Calculated properties

Formula & Symmetry & System & Theory & Defect formation energy [eV] \\
\hline
TiMoAl$_6$ & #12 & neutral vacancy on the Al sublattice (V$_\text{Al}$) (next to 8 Al, 1 Mo and 3 Ti), 24-atom supercell, referenced to the pure elements & MACE-MPA-0 (machine-learned potential) & 1.90 \\